DFT results

- zinc-blende GaP [F-43m], Rh on Ga's site: r2SCAN meta-GGA (remark: this charge state isn't settled) closest rhodium–phosphorus distance, charge state -1 2.28 Å, displacement of Rh from the lattice site in charge state -1 0.15 Å, closest rhodium–phosphorus distance, charge state -2 2.28 Å, displacement of Rh from the lattice site in charge state -2 0.17 Å